DFT results

Formula  System  Theory  Remark  Hf 4f7/2 binding energy (referenced to the vacuum level of the adsorbate-free surface, calibrated to one measured line) [eV]
amorphous HfO2 bearing 6.7 fluorine atoms per square nanometer  surface Hf atom (bonded to 3 O and 3 F, and to Cl of the adsorbate; 2.7 Å below the adsorbate-free surface's top heavy atom) beside reacted Si2Cl6 (split into Cl5FSi2 (with F from the slab, on Hf) and Cl (on Hf)), coverage = 0.84/nm2  HSE06 ΔSCF on r²SCAN+rVV10 geometries  its lab check passed, but had no case like this; one small patch, and a learned potential made the glass; the surface is metastable, as it has a lower form; its calibration, in a metal, may not carry over; other products may be lower; less sure for a transition metal in a compound  22.79